First-principles data

AsCl3, sheet | LDA | ionization potential: 7.43 eV
Ti₂CN [P3m1, #156] | PET-OMat-S (machine-learned potential) | formation energy per atom: -1.36 eV per atom
NiCoTiSi₆ [P3m1, #156] | LDA (VWN) | electronic density of states near the Fermi level (within about 0.2 eV): 0.272 states/eV per atom
Mn₃LiKSe₆ [C2, #5], pressurized to 12 GPa | PBEsol | calculated electronic band gap: 0.00 eV
ordered Mg₀.₇₅Zn₀.₂₅Te [Pm3̄m, #221] | LDA | formation energy per atom: -0.65 eV per atom
AuCuIn8 [C222] | PBE (remark: doubtful: it includes the strain energy of another functional's geometry) | formation energy per atom: 0.01 eV per atom
PtLa₂Si₆ [Amm2, #38] | r2SCAN | electronic density of states near the Fermi level (within about 0.2 eV): 0.324 states/eV per atom
ZrHfCN [P3m1, #156] | PW91 | atomic volume: 12.5 Å^3/atom
CrSi2 [P6422], -2.25% biaxial strain in the (0001) plane, other dimensions held | HSE06 | calculated lowest direct bandgap: 1.692 eV [measured: unstrained CrSi2 (P6222): smallest direct gap = 0.67 eV (optical absorption)]
ordered AlAs₀.₅Sb₀.₅ [R3m, #160] | PBE | atomic volume: 26.7 Å^3/atom
Hf₃S₅Se [P3m1, #156] | LDA | me*: 0.51 m_0
zincblende gallium bismide | PET-MAD-S 1.6 (machine-learned potential) (remark: without LO-TO splitting) | highest optical phonon frequency at Γ: 186 cm-1